Task: estimate the r2SCAN result for Ir replacing N in diniobium nitride in P-31m (the lowest of the inequivalent sites) (remark: not checked against measurements).
Answer: E_sol(Ir) vs. bulk Ir and N2 6.68 eV

Q: What does RPBE on rescaled r2SCAN geometries give for a free-standing 2.99 nm thick (0001) film of Ru in P63/mmc (14 atomic layers, with 7.9 H atoms/nm² adsorbed in an ordered layer on the top face, 300 K, current along [1-100]) (remark: not checked against measurements)?
A: The ballistic conductance per unit width at E − E_F = -0.2 eV is 50.6 G₀/nm, the ballistic conductance per unit width at E − E_F = -0.1 eV is 52.0 G₀/nm, the ballistic conductance per unit width at E − E_F = +0.1 eV is 54.6 G₀/nm and the ballistic conductance per unit width at E − E_F = +0.2 eV is 54.6 G₀/nm.

Task: estimate the PBEsol on rescaled r2SCAN geometries result for an excess nitrogen atom in a-TaC (mean over cells, most stable site half filled in equilibrium with ideal N2 gas) (remark: not checked against measurements; the glass itself settled at a site, which makes this unsure; a cell of the glass isn't fully settled; a most stable site has a host atom moved to another place, and a lower one may have been missed; a site's energy may be too low, if the glass itself settled; a learned potential made the glass).
Answer: log₁₀[p_gas(25 °C)/bar] -61.4, log₁₀[p_gas(100 °C)/bar] -47.2 and log₁₀[p_gas(400 °C)/bar] -22.3

Task: estimate the rev-vdW-DF2 result for the SiH2Cl2* → SiHCl2* + H* step on Co/Si-terminated CoSi(100) carrying 0.6 preadsorbed 1,4-diisopropyl-1,4-diazabutadiene (iPr-dad) ligands per nm² (1.56 nm² cell, iPr-dad: 1,4-diisopropyl-1,4-diazabutadiene) (remark: not checked against measurements; an adsorbed state may be short-lived).
Answer: ΔE_rxn (species adsorbed separately) -0.11 eV